HSE06@PBE predicts that tetragonal ZnK2H4 [I4/mmm] has a calculated Eg^dir of 3.766 eV.
rSCAN gives hexagonal La2O2S a calculated Eg^dir of 3.779 eV.
r2SCAN+rVV10 gives rhombohedral FeBiO3 a calculated Eg^dir of 1.865 eV.
HSEsol predicts that monoclinic Ag3NaFr4S4 [C2/m] (at a pressure of 2 GPa) has a calculated Eg^dir of 2.883 eV.
optB88-vdW predicts that monoclinic C3H9ClSi [P21/m] (at a pressure of 4 GPa) has a calculated Eg^dir of 6.255 eV.
HSE06+D3 predicts that trigonal Ga7InTe2Se6 [P3m1] (+0.8% isotropic strain within the (0001) plane) has a calculated Eg^dir of 0.837 eV, an elastic strain energy of 0.953 meV/atom and an average of the two in-plane principal stresses (tension taken as positive) of 0.736 GPa.
PBEsol+D3 predicts that tetragonal CdMgSi2As4 [I-4] has a calculated Eg^dir of 1.278 eV.
HSE06 gives monoclinic Ge3Si3N8 [C2] (lattice parameters set to Sn3Si3N8 values) a calculated Eg^dir of 2.918 eV.
GW (G0W0 from HSE06) gives trigonal Ag2CaBaAs2 [P-3m1] a calculated Eg^dir of 0.498 eV.
HSE06 predicts that rhombohedral GaIn3Ge4O14 [R-3m] has a calculated Eg^dir of 3.081 eV.
LAK gives orthorhombic InSbS3 [Cmc21] a calculated Eg^dir of 1.748 eV.
PBE0@PBE predicts that monoclinic AlBiB2O6 [C2] (under +2.25% shear between [100] and [010]) has a calculated Eg^dir of 6.694 eV.
HSE06@PBE gives monoclinic GeSi4C5 [Cm] (lattice parameters set to SnSi4C5 values) a calculated Eg^dir of 2.948 eV.
r2SCANh gives GaScN2 [P-3m1] a calculated Eg^dir of 3.052 eV.
PBEsol gives tetragonal Al2IrCoBe8 [P-4m2] (at a pressure of 6 GPa) a calculated Eg^dir of 0.659 eV.
HSE06 predicts that UNiCu4 [F-43m] has a calculated Eg^dir of 0.614 eV.
LDA predicts that tetragonal Cs2N3I [P4/mbm] has a calculated Eg^dir of 3.978 eV.
evGW0@r2SCAN predicts that CuAu-ordered InCuS2 (-0.8% isotropic strain within the (001) plane) has a calculated Eg^dir of 0.578 eV and a 50th-percentile optical transition energy of 4.983 eV. Experiment gives unstrained InCuS2 (tetragonal, I-42d) a band gap of 1.5 eV (direct).
HSE06 gives Ag2MgCl2I2 [I4/mmm] (at 1.5 GPa) a calculated Eg^dir of 3.375 eV.
HSEsol predicts that monoclinic Hg2Sn4S3Te3 [Pm] (at a pressure of 3 GPa) has a calculated Eg^dir of 0.915 eV.
HSE06+D3 gives triclinic PdO2F2 [P-1] (at a pressure of 0.5 GPa) a calculated Eg^dir of 2.363 eV.
HSE06 predicts that rhombohedral InCdPS [R3m] has a calculated Eg^dir of 1.604 eV, a polycrystalline shear modulus in the Voigt-Reuss-Hill approximation of 27.34 GPa, a polycrystalline Young's modulus (Hill) of 71.90 GPa, an elastic constant C11 of 108.5 GPa, an elastic constant C12 of 45.68 GPa and an elastic constant C13 of 39.55 GPa.
LAK predicts that monoclinic AlLiSiGeO6 [P2] (+0.5% isotropic strain within the (010) plane) has a calculated Eg^dir of 4.999 eV.
rVV10 gives orthorhombic ReVMo2S8 [Imm2] a calculated Eg^dir of 1.033 eV.